DFT-r2SCAN gives Pt$_{4}$Ag$_{2}$Se$_{5}$S in Cm (remark: doubtful: the gap is so narrow that the bands may be inverted) a direction-averaged hole mass m$_{h}$ (harmonic mean) of 0.916 mₑ.
DFT-HSE06 predicts that Ta$_{16}$Ru$_{2}$C$_{9}$ in C2/m (small pair separation) (remark: doubtful: it includes the strain energy of another functional's geometry) has a defect pairing energy (negative when pairing is favourable) of 0.234 eV.